DFT results

Calculations on the reactant complex (RC) for AlH(CH3)2 + HN(CH3)2 → Al(N(CH3)2)(CH3)2 + H2 (protolysis, gas phase) (singlet) with r2SCAN-D4//ωB97X-D3(BJ) (remark: not checked against measurements) yield a H − H(separated reactants) at 298 K of -123.7 kJ mol⁻¹.